First-principles data

amorphous InGaZnO4 (a-InGaZnO4), nearest metal to an H on metal at an O vacancy holding one H (charge +1) by HSE06 ΔSCF on r2SCAN geometries (remark: not checked against measurements; a learned potential made the glass; without the cell's charged background, about 0.2 eV higher per unit of positive charge; some sites include a lasting rearrangement of the glass) → Ga 2p BE shift vs. the defect-free film's Ga mean (average of 22 Ga sites) 0.14 eV, Ga 2p XPS binding-energy shift from the element's average in the defect-free film (lowest of 22 sites occupied by Ga) -0.37 eV, Ga 2p BE shift vs. the defect-free film's Ga mean (highest of 22 sites occupied by Ga) 0.59 eV, mean Ga 2p binding-energy shift of the 15 sites coordinated by 3 O and 1 H, referenced to the mean for Ga in the defect-free film 0.10 eV, mean Ga 2p binding-energy shift of the 7 sites coordinated by 4 O and 1 H, referenced to the mean for Ga in the defect-free film 0.23 eV